When tetragonal MnNi$_{2}$Ir in P4/mmm, tetragonal is calculated with r2SCAN, the color coordinate L* is 84, the colour parameter a* is -2, the b* coordinate in CIELAB colour space is -1 and the chroma (C*$_{ab}$) is 2.

When hexagonal Zr$_{6}$Ge$_{2}$Si in P$\bar{6}$2m, hexagonal is calculated with r2SCAN, the color coordinate L* is 78, the colour parameter a* is 3, the b* coordinate in CIELAB colour space is 17 and the chroma (C*$_{ab}$) is 17.

When MgZr2Zn2 in Cmmm is calculated with r2SCAN, the color coordinate L* is 80, the colour parameter a* is 2, the b* coordinate in CIELAB colour space is 4 and the chroma (C*$_{ab}$) is 5.

We ran r2SCAN on tetragonal Sr$_{2}$MgAu$_{3}$Al$_{4}$ in P$\bar{4}$m2, tetragonal and found that its color coordinate L* is 82, its colour parameter a* is -1, its b* coordinate in CIELAB colour space is 9 and its chroma (C*$_{ab}$) is 9.

When hexagonal YCo$_{4}$B in P6/mmm, hexagonal is calculated with r2SCAN, the color coordinate L* is 81, the colour parameter a* is 1, the b* coordinate in CIELAB colour space is 4 and the chroma (C*$_{ab}$) is 5.

We ran r2SCAN on tetragonal NbW$_{4}$Ir$_{5}$ in P4/mmm, tetragonal and found that its color coordinate L* is 80, its colour parameter a* is 0.00, its b* coordinate in CIELAB colour space is -1 and its chroma (C*$_{ab}$) is 1.

We ran r2SCAN on rhombohedral Tl$_{6}$PoO$_{12}$ in R$\bar{3}$, rhombohedral and found that its color coordinate L* is 54, its colour parameter a* is -1, its b* coordinate in CIELAB colour space is 2 and its chroma (C*$_{ab}$) is 2.

We ran r²SCAN+rVV10 on La6BiAs5 in C2/m and found that its color coordinate L* is 64, its colour parameter a* is 3, its b* coordinate in CIELAB colour space is -3 and its chroma (C*$_{ab}$) is 4.

We ran r2SCAN on cubic CaAgZnAl in F$\bar{4}$3m, cubic and found that its color coordinate L* is 89, its colour parameter a* is 1, its b* coordinate in CIELAB colour space is 9 and its chroma (C*$_{ab}$) is 9.

We ran r2SCAN on monoclinic Ti$_{4}$PTe$_{5}$ in C2/m, monoclinic and found that its color coordinate L* is 68, its colour parameter a* is 5, its b* coordinate in CIELAB colour space is -2 and its chroma (C*$_{ab}$) is 6.

When orthorhombic Pd$_{2}$RhS$_{2}$ in Ibam, orthorhombic is calculated with r2SCAN, the color coordinate L* is 79, the colour parameter a* is -1, the b* coordinate in CIELAB colour space is 2 and the chroma (C*$_{ab}$) is 2.

When Hf3TiN2 in Amm2 is calculated with r2SCAN, the color coordinate L* is 72, the colour parameter a* is 0.00, the b* coordinate in CIELAB colour space is -2 and the chroma (C*$_{ab}$) is 2.